First-principles data

DFT (PBEsol) gives NaH3SO5 in Cc an incompressibility of 25 GPa.

HSE06@PBE predicts that the (11-20) facet of GaAl2As2P in P3m1 (film thickness 4.0 Å) has a computed minimum direct energy gap of 2.816 eV.

r2SCAN meta-GGA predicts that Sn7PbS2Se2Te4 in P1 has a mean atomic volume of 30 Å³ per atom.

MACE-MPA-0 (machine-learned potential) predicts that a Ni substitutional on Co (Ni_Co) in CaF2-type CoSi2 (substitution level 1/8) has a ΔE_sub of 0.1 eV.

revPBE gives a neutral Zr interstitial in HfZrO4 in P-4m2 (24-atom cell) a computed largest gap near EF of 1.931 eV and a computed E_LUMO − E_HOMO of 1.159 eV.

DFT (PBEsol) gives GaBP2 in R3m (remark: doubtful) an ε(0) of 12.

DFT (PBE) gives Y2Sc3AlN6 in Pmmm a VRH shear modulus G of 70.53 GPa, a polycrystalline Young's modulus (Hill) of 187.3 GPa and a largest normal-mode wavenumber at the simulation cell's Brillouin-zone center of 658.0 cm-1.

DFT-LDA predicts that MgZn3I8 in P-3m1 has a ΔEf of -1.2 eV per atom.